transition-state theory with Eckart tunneling on ωB97M-V//ωB97X-D3(BJ) run on the gas-phase ligand exchange ZnCl2 + Si2H6 → ZnHCl + SiH3SiH2Cl (remark: not checked against measurements) finished: log10 of the fraction of collisions leading to reaction at 100 °C (high-pressure limit) = -17.0, log10 of the fraction of collisions leading to reaction at 200 °C (high-pressure limit) = -14.3, log10 of the fraction of collisions leading to reaction at 300 °C (high-pressure limit) = -12.5, log10 of the fraction of collisions leading to reaction at 400 °C (high-pressure limit) = -11.2
ωB97M-V//r2SCAN+rVV10 run on a-HfO₂ slab with 6.7 surface OH per nm², tetrakis(ethylmethylamido)hafnium adsorbed on a full inhibitor layer of acetic acid (bound by AcOH + OH* → C2H3O2* + H2O; 6.7 per nm²), supercell area of 1.19 nm² (remark: not checked against measurements; one patch of a glass that a learned potential made) finished: adsorption energy for molecular (undissociated) adsorption, negative if favourable = -1.13 eV
HSE06 on r2SCAN geometries run on amorphous InGaZnO_x (In/Ga/Zn molar ratio 1/1/4), O atom (bonded to 1 In, 1 Ga and 2 Zn; 3.99 Å from the defect) at interstitial H (charge -1; as a hydroxyl; nearest metals Ga at 2.5 Å, In at 2.5 Å, In at 2.6 Å, In at 2.7 Å and Zn at 2.8 Å) (remark: such values missed their lab check; a learned potential made the glass; it may ionize in a larger cell; metals trap two of the electrons, and in HSE06 such forms are almost never as stable as charge +1; includes a lasting rearrangement of the glass) finished: ¹⁷O QCC (C_Q) = 2.07 MHz
r2SCAN+rVV10//rev-vdW-DF2 run on dissociation of adsorbed MoF₆ into adsorbed MoF₅ and F on Mo/N-terminated β-Mo₂N(001) (remark: the same calculation in rev-vdW-DF2 missed its lab check; may include the slab's own magnetism; the barrier may be too low, as DFT didn't follow the whole path) finished: barrier height from the adsorbed reactant to the transition state = 0.36 eV, TS energy vs. gas-phase reactant = -4.68 eV
HISS run on interstitial F in amorphous In-Ga-Zn oxide (In:Ga:Zn = 2:3:1), at a site where it rests at charge -1 as a fluoride ion, with F bonded to Ga at 2.06 Å, In at 2.16 Å, Ga at 2.27 Å, Fermi level at the conduction band minimum, against ½F2 (remark: a learned potential made the glass; not checked against measurements; one site in one model) finished: charged-state formation energy (q = -1) = -3.93 eV
r2SCAN+rVV10 run on amorphous SiOCN (hydrogen content 11 at.%, cell composition Si₄₀O₄₀N₁₈C₁₀H₁₄), one CH4 molecule, saddle-point configuration at one model cell's migration bottleneck, inside a ring containing 7 Si, 2 N and 5 O, centre 1.83 Å from the nearest atom of the guest-free glass, minimum guest–host distance 1.96 Å (H–O) (remark: the glass is a bond-switching model) finished: total Bader charge of the molecule = 0.00 e, bond length (maximum over the molecule's bonds) = 1.084 Å, largest single-atom displacement of the glass network = 1.43 Å, glass strain energy = 1.51 eV
RPBE ΔSCF on r2SCAN+rVV10 geometries run on clean Ru(0001), Ta atom (bonded to 5 N, and to 2 Ru of the surface) of intact adsorbed Ta(NMe2)5, coverage 0.99 × 10¹⁴ cm⁻² (remark: not checked against measurements; at best metastable, as a reacted form is lower; less sure for a transition metal in a compound) finished: core-level Ta 4f7/2 binding-energy shift (relative to Ta bonded to 5 N in gaseous Ta(NMe2)5, after adding the adsorbate-free surface's work function) = -0.10 eV
RPBE-D3//r2SCAN+rVV10 run on Et2O adsorbed on hydroxylated α-Al2O3(0001), with 15.3 bridging OH per nm², 0.73 intact molecules per nm² (remark: not checked against measurements) finished: adsorption energy, defined as E(adsorbate/surface) − E(surface) − E(free adsorbate) = -0.69 eV
r2SCAN meta-GGA run on amorphous oxide of Ga and Zn in the atomic ratio 1:5, O atom (bonded to 1 Ga and 2 Zn; 2.95 Å from the defect) at interstitial H (charge -1; as H on metal; nearest metals Zn at 1.6 Å, Zn at 1.8 Å, Zn at 1.9 Å, Zn at 3.3 Å and Zn at 3.4 Å) (remark: such values missed their lab check; a learned potential made the glass; usually not the lowest form at this charge) finished: ¹⁷O QCC (C_Q) = 5.03 MHz, asymmetry parameter of the nuclear quadrupole interaction = 0.18
r2SCAN+rVV10 run on hydrogen-terminated Si(001)-2×1 surface, reaction Si2H6(g) + H* → SiH3* + SiH4(g) (exchange with a surface group; the two bonds swap partners) at a surface Ge atom next to Ge, surface supercell of 2.36 nm² finished: transition-state interatomic distance of the Si–Ge bond made in the reaction = 2.98 Å, transition-state interatomic distance of the Si–H bond made in the reaction = 1.75 Å, TS bond length of the Si–Si bond that is cleaved = 2.72 Å, TS bond length of the Ge–H bond that is cleaved = 2.27 Å, lower-bound estimate of the transition structure's imaginary frequency = 788 cm-1
optB88-vdW//rev-vdW-DF2 run on the reaction Ti(N(CH3)2)4* → Ti(CH3NCH2)(N(CH3)2)3* + H* on Al-terminated Al3Ti(110) (remark: this method puts whole depositions too far uphill) finished: ΔE of reaction with adsorbates at infinite separation = 0.14 eV
rev-vdW-DF2 run on the reaction MoO(OH)I2* → MoO2I2* + H* on Mo(110) finished: length of the breaking O-H bond in the transition state = 1.21 Å, imaginary frequency of the transition state (magnitude, rigid slab) = 1293 cm-1, Bader charge on the adsorbate in the transition state (net) = -2.03 e, ZPE correction to the forward barrier = -0.17 eV
LAK on r2SCAN geometries run on amorphous oxide of Ga and Zn in the atomic ratio 2:1, O atom (bonded to 3 Ga; 2.68 Å from the defect) at interstitial H (charge -1; as H on metal; nearest metals Ga at 1.7 Å, Ga at 1.8 Å, Ga at 3.2 Å, Ga at 3.3 Å and Ga at 3.6 Å) (remark: such values missed their lab check; a learned potential made the glass; usually not the lowest form at this charge; includes a lasting rearrangement of the glass) finished: ¹⁷O QCC (C_Q) = 5.61 MHz
optB88-vdW//r2SCAN+rVV10 run on a-Ta₂O₅ slab with 4.7 surface OH per nm², reaction O-H* + HfI4 → O-HfI3* + HI, supercell area of 1.27 nm² (remark: r2SCAN+rVV10 missed its lab check on barriers; includes a surface proton's move; one patch of a glass that a learned potential made; the slab has a lower form) finished: ETS − EIS, with the adsorbed state as initial state (IS) = 0.85 eV
transition-state theory on HSE06-D3(BJ)//r2SCAN+rVV10 run on methylated a-SiO₂ (SiOCH model) with 2.8 Si-CH₃ and 1.4 OH per nm², MoO2Cl2 adsorbed on a full inhibitor layer of bis(dimethylamino)dimethylsilane (bound by SiMe2(NMe2)2 + H* → SiC4H12N* + C2H7N; 0.7 per nm²), supercell area of 1.45 nm² (remark: not checked against measurements; one patch of a glass that a learned potential made; the slab may have a lower form; with estimated vibrations) finished: log10 of the molecular desorption rate constant in s⁻¹ at 250 °C = 11.3, log10 of the molecular desorption rate constant in s⁻¹ at 400 °C = 12.5, log10 of the molecular desorption rate constant in s⁻¹ at 550 °C = 13.2
r2SCAN+rVV10 run on a shorted capacitor of tetragonal (P4mm) PbTiO3 (001) between SrO-ended SrRuO3(001) electrodes, 17 cation planes thick, ending in TiO2, cubic perovskite SrRuO3 strained to fit the film, abrupt single-domain model, with Al in place of all the outermost cations at its top interface, polarized toward the top interface, planes counted from the interface that the polarization points away from (remark: not checked against measurements) finished: mean net Bader charge on the cations of cation layer 1 = 2.29 e, mean net Bader charge on the cations of cation layer 2 = 1.43 e, mean net Bader charge on the cations of cation layer 3 = 2.30 e, mean net Bader charge on the cations of cation layer 4 = 1.43 e, mean net Bader charge on the cations of cation layer 5 = 2.30 e, mean net Bader charge on the cations of cation layer 6 = 1.43 e